Simulation summary

* BaMgO2 (P3121): r²SCAN hydrostatic charge constant (dh) 0.0 pC/N, maximum shear piezoelectric coefficient 16.4 pC/N, maximum thickness-shear mode (TSM) coupling k² 8.9 %